Simulation summary

When Co<sub>8</sub>Rh<sub>2</sub>Pt (C2/m) is calculated with r²SCAN, the absolute local spin moment on Co including SOC is 2.08 μB, the absolute local spin moment on Rh including SOC is 0.87 μB, the absolute local spin moment on Pt including SOC is 0.40 μB and the total spin magnetization with SOC is 17.76 μB per formula unit.
We ran r²SCAN on Mg<sub>3</sub>Pd<sub>4</sub>In<sub>4</sub> (Immm) and found that its ρλ along the worst axis is 18.4 ×10⁻¹⁶ Ω m².